| crystal | symmetry | case | lab value | theory | result |
|---|---|---|---|---|---|
| CuCrO2 | R-3m | on the lattice of PdCrO2 | unstrained CuCrO2 (R-3m): band gap = 3.2 eV | DFT (LDA) | computed energy band gap 0.3 eV |
| InPtZn | Imma, No. 74 | uniaxial strain ∥ [001]: +2.4% | - | PET-OMat-S (machine-learned potential) | total energy per atom referenced to zero strain 2.806 meV atom⁻¹; stress along the uniaxial loading direction (positive for tension) 1.562 GPa |
| Al4PAs2Sb | R3m, No. 160 | - | - | DFT (PBEsol) | unit-cell edge length a 4.061 angstrom; unit cell dimension c 39.94 angstrom; mass density 3.585 g cm⁻³; average nearest-neighbor distance 2.451 angstrom |
| AlBN2 | P3m1 | -3.6% biaxial strain in the (0001) plane | - | DFT (PBE) | atomic volume 8 Å³ per atom |
| ordered Ge0.3Si0.7 | Imm2, No. 44 | biaxially strained by +1.5% in the (001) plane | - | rVV10 | electron effective mass 0.27 m_e |
| NbTiMoN3 | Amm2, No. 38 | biaxially strained by +0.8% in the (001) plane | - | DFT (r2SCAN) | atomic volume 10 Å³ per atom |
| TiTa3Mo4 | Cmm2, No. 35 | biaxially strained by -0.5% in the (010) plane | - | DFT (r2SCAN) | unit-cell edge length a 3.191 angstrom; lattice constant b 4.665 angstrom; unit cell dimension c 17.78 angstrom; mass density 12.23 g cm⁻³; average nearest-neighbor distance 2.695 angstrom; smallest first-neighbour distance of molybdenum 2.654 angstrom |
| NbWO4 | P-3m1 | - | - | rev-vdW-DF2 | mass density 7.901 g cm⁻³; average nearest-neighbor distance 2.061 angstrom; unit-cell edge length a 2.898 angstrom; unit cell dimension c 19.70 angstrom; mean O-site bond distance (CN = 3) 2.062 angstrom |